DFT results

SevenNet-0 (machine-learned potential) run on ScTiIrCo (space group F-43m), neutral Sc-on-Ir antisite, 32-atom cell, from the pure elements finished: formation energy = 2.8 eV
r²SCAN run on Cd3ZnS3Te (space group No. 156), Zn(Te)^×, 32-atom supercell, referenced to the pure elements finished: formation energy = 2.4 eV
PET-OMAD-S (machine-learned potential) run on YScInAl (space group F-43m), neutral Sc vacancy, 32-atom cell, from the pure elements finished: formation energy = 1.7 eV
BEEF-vdW run on In4Ga3As2Sb5 (space group No. 1), Sb(Ga)^× (next to 3 As and 3 Sb), 28-atom supercell, referenced to the pure elements (remark: doubtful: it includes the strain energy of another functional's geometry) finished: formation energy = 0.4 eV
PBEsol run on CoPS (space group Pmn21), neutral P vacancy, 24-atom cell, from the pure elements finished: formation energy = 3.4 eV
PET-OMat-S (machine-learned potential) run on Ir2CoAl4 (space group No. 166), Al(i)^×, 28-atom supercell, referenced to the pure elements finished: formation energy = 0.0 eV
r²SCAN run on AgS2 (space group No. 205), V(S)^×, 24-atom host supercell, S-rich regime finished: formation energy = 1.2 eV
PBEsol run on Sc5Pd4Si6 (space group No. 12), O(i)^×, 30-atom supercell, referenced to the pure elements finished: formation energy = -3.0 eV